DFT results

WC run on Hf2CrMn (Fm-3m, cubic) finished: D(E) averaged from about 0.2 eV below to about 0.2 eV above E_F = 1.101 states/eV per atom, average band velocity magnitude at E_F = 3.241 10⁵ m/s, spin polarization ratio near the Fermi energy = -75.11 %, largest atomic spin magnetic moment = 1.855 μ_B
PBEsol run on Sc2MnNi3 (Cmmm) finished: D(E) averaged from about 0.2 eV below to about 0.2 eV above E_F = 0.706 states/eV per atom, spin polarization ratio near the Fermi energy = -23.22 %, largest atomic spin magnetic moment = 3.326 μ_B
r2SCAN run on Sn5SSe3Te (I4mm, tetragonal), 0.5 GPa finished: volumetric change = -1.246 %
HSE06 run on Sc2SeTe2 (R3m, rhombohedral), +2.4% equibiaxial strain in (0001) finished: calculated band gap = 1.22 eV